| crystal | space group | system | method | remark | result | expt. |
|---|---|---|---|---|---|---|
| ScIn2N3 | Cmc21 | +0.5% uniaxial strain along [001] | r²SCAN | - | maximum first-shell In–neighbour separation r_max 2.181 angstrom; average Poisson strain -0.158 % | - |
| YCu4Al8 | I4/mmm | - | PBEsol | - | DOS within ~0.4 eV of EF 0.276 states/eV per atom | - |
| VMoN2 | R-3m | on the lattice of TaMoN2 | PBE | - | DOS within ~0.2 eV of EF 0.958 states/eV per atom; average electron speed at the Fermi level 2.790 10⁵ m/s; near-EF spin polarization 46.82 % | - |
| MgCdZn2O4 | P3m1 | - | MACE-MPA-0 (machine-learned potential) | - | shear modulus (VRH average) 30.08 GPa; E_VRH 82.66 GPa; C11 152.5 GPa; C12 86.11 GPa; C13 81.79 GPa; C33 182.1 GPa | - |
| Ti3NiSi4 | Pm | -0.75% uniaxial strain along [001] | MACE-MPA-0 (machine-learned potential) | - | V/N 14.0 Å³/atom | - |
| Sb2S3 | R-3m | - | HSE06 | - | calculated bandgap energy 0.57 eV | Sb2S3 (Pnma): band gap = 1.62 eV |
| Li2TaNbO6 | C2 | -1% uniaxial strain along [001] | PBEsol | - | V/N 11.8 Å³/atom | - |
| NbCrN2 | Pmm2 | +2.4% uniaxial strain along [001], other dimensions held | PBE | - | calculated bandgap energy 0.00 eV | - |
| Mn3BN3 | P4/mmm | - | rVV10 | - | V/N 9.2 Å³/atom | - |
| GaAlNP | P3m1 | - | PBEsol | doubtful | C44 49.20 GPa; Poisson's ratio (Voigt–Reuss–Hill average) 0.286; calculated Vickers hardness (empirical relation) 8.285 GPa; speed of sound (longitudinal, polycrystalline) 6.929 km/s; polycrystalline transverse sound velocity 3.794 km/s; elastic-constant Debye temperature TD 505.9 K | - |
| Au2BiGaO4 | P-3m1 | - | r²SCAN | - | CBM effective mass 0.46 m_e | - |
| YIn2AlO6 | R3 | +0.8% uniaxial strain along [0001] | PBE | - | V/N 12.6 Å³/atom | - |
| Mg6SnZnSe8 | C2/m | -3% biaxial strain in the (001) plane | MACE-MPA-0 (machine-learned potential) | - | V/N 20.8 Å³/atom | - |
| Ti3Mo3Co7 | R3m | +1.5% biaxial strain in the (11-20) plane, other dimensions held | r²SCAN | - | average nearest-neighbor distance 2.473 angstrom; shortest Ti–neighbor distance in the first coordination shell 2.554 angstrom; maximum first-shell Ti–neighbour separation r_max 2.922 angstrom | - |
| hexagonal MgB2 | - | +4.5% uniaxial strain along [1-100] | PBE | without LO-TO splitting | highest optical phonon frequency at Γ 678 cm-1 | - |
| GeSc2Se2Te2 | R3m | - | LDA | - | DOS within ~0.2 eV of EF 0.239 states/eV per atom | - |
| L12 Pt3Ga | - | +1.5% uniaxial strain along [001] | MACE-MPA-0 (machine-learned potential) | - | strain energy 1.255 meV per atom; axial stress under uniaxial loading (tensile positive) 1.774 GPa | - |
| Y2Si2O5Se2 | I4/mmm | at 4 GPa | PBEsol | - | V/N 13.4 Å³/atom | - |
| monoclinic InGaO3 | C2/m | -0.8% biaxial strain in the (001) plane | PET-OMat-S (machine-learned potential) | - | strain energy 1.391 meV per atom; ⟨σ∥⟩ (tension positive) -2.217 GPa | - |
| In8Te3Se3S2 | P3m1 | +4.5% shear strain between [1-100] and [0001] | HSE06 | - | calculated Eg (direct) 0.688 eV | - |
| Ge4SSe2Te | Pmm2 | - | WC | - | minimum optical phonon frequency ω_min at the Γ point (imaginary modes negative) -97.15 cm-1 | - |
| TiAl3N4 | P-43m | - | PBEsol | - | V/N 10.9 Å³/atom | - |
| NbMoC2 | P4/mmm | - | r²SCAN | - | DOS within ~0.2 eV of EF 0.451 states/eV per atom; average electron speed at the Fermi level 7.004 10⁵ m/s; shear modulus (VRH average) 196.1 GPa; E_VRH 490.2 GPa; C11 569.1 GPa; C12 262.2 GPa | - |
| Co2Ni2GeSi3 | Pm | -1.5% biaxial strain in the (001) plane | PET-OMat-S (machine-learned potential) | - | strain energy 4.951 meV per atom; ⟨σ∥⟩ (tension positive) -4.247 GPa | - |
| C15 ZrMo2 | Fd-3m | +1.6% biaxial strain in the (001) plane | r²SCAN | - | DOS within ~0.2 eV of EF 0.525 states/eV per atom; strain energy 7.016 meV per atom; ⟨σ∥⟩ (tension positive) 3.672 GPa | - |
| RuCo2Ag | P3m1 | - | LDA | - | DOS within ~0.2 eV of EF 0.997 states/eV per atom; average electron speed at the Fermi level 3.050 10⁵ m/s; near-EF spin polarization -4.28 %; max. atomic spin moment ms 1.687 μB | - |
| Ga3AlO6 | R32 | R32 order with 50% unlike pairs | MACE-MPA-0 (machine-learned potential) | - | V/N 9.6 Å³/atom | - |
| CsCl-type YZn | - | - | PBE | - | DOS within ~0.2 eV of EF 1.144 states/eV per atom; average electron speed at the Fermi level 2.999 10⁵ m/s | - |
| SnGeSi | Pmm2 | - | PBEsol | - | V/N 25.4 Å³/atom | - |
| Mg7MnAs4 | P-42m | - | MACE-MPA-0 (machine-learned potential) | - | formation energy per atom -0.22 eV per atom | - |
| TaVO5 | P21/m | at 4.5 GPa | r²SCAN | - | hole conductivity effective mass (directional harmonic mean) 2.425 m_e | - |
| Al2PAs | P3m1 | - | PBE | - | minimum optical phonon frequency ω_min at the Γ point (imaginary modes negative) 87.59 cm-1 | - |